Computed values

Q: What does PW6B95-D3(BJ)//ωB97X-D3(BJ) give for the gas-phase proton-transfer reaction W(OH)2Cl4 + H2O → W(OH)3Cl3 + HCl (remark: the same calculation in ωB97M-V missed its lab check on activation energies)?
A: The activation enthalpy at 298 K relative to the separated reactants on the singlet surface is 67.1 kJ mol⁻¹.

Q: What does CCSD(T)//ωB97X-D3(BJ) give for the exchange reaction TaH2Br3(g) + SiH4(g) → TaH3Br2(g) + SiH3Br(g) (remark: not checked against measurements; its basis overbinds saddles with such heavy atoms, so the barrier is probably too low)?
A: The activation enthalpy at 298 K relative to the separated reactants on the singlet surface is 74.9 kJ mol⁻¹.

Task: estimate the ωB97M-V//ωB97X-D3(BJ) result for the gas-phase protolysis MoF5 + (CH3)2NNH2 → Mo(CH3N(CH3)NH)F4 + HF (remark: this method missed its lab check on activation energies; the saddle lies below the separated products).
Answer: enthalpy of activation at 298 K (doublet pathway, from separated reactants) -67.7 kJ mol⁻¹

Task: estimate the ωB97M-V//ωB97X-D3(BJ) result for the gas-phase proton-transfer reaction Mo(CH2CHCH2)4 + CH3OH → Mo(CH2CHCH2)3(CH3O) + CH3CHCH2 (remark: this method missed its lab check on activation energies).
Answer: activation enthalpy at 298 K relative to the separated reactants on the singlet surface 70.4 kJ mol⁻¹

Task: estimate the PW6B95-D3(BJ)//ωB97X-D3(BJ) result for the gas-phase protolysis Pt(CH3)(cod)(OH) + H2O → Pt(cod)(OH)2 + CH4 (cod: 1,5-cyclooctadiene) (remark: the same calculation in ωB97M-V missed its lab check on activation energies).
Answer: activation enthalpy at 298 K relative to the separated reactants on the singlet surface 164.9 kJ mol⁻¹

Q: What does ωB97M-V//ωB97X-D3(BJ) give for gas-phase H2S activation by RhCl3 through oxidative addition to yield RhH(SH)Cl3 (remark: this method missed its lab check on activation energies; a ground state's spin is unsure)?
A: The enthalpy of activation at 298 K (triplet pathway, from separated reactants) is 31.6 kJ mol⁻¹.

Task: estimate the r²SCAN-D4//ωB97X-D3(BJ) result for the gas-phase proton-transfer reaction B(CH3)3 + HBr → BBr(CH3)2 + CH4 (remark: the same calculation in ωB97M-V missed its lab check on activation energies).
Answer: activation enthalpy at 298 K relative to the separated reactants on the singlet surface 46.5 kJ mol⁻¹

Task: estimate the PW6B95-D3(BJ)//ωB97X-D3(BJ) result for the gas-phase abstraction Ru(Me-amd)2(CO)2 + OH → Ru(CH3NC(CH2)NCH3)(Me-amd)(CO)2 + H2O (Me-amd: N,N'-dimethylacetamidinate) (remark: the same calculation in ωB97M-V missed its lab check on activation energies).
Answer: enthalpy of activation at 298 K (doublet pathway, from separated reactants) -13.2 kJ mol⁻¹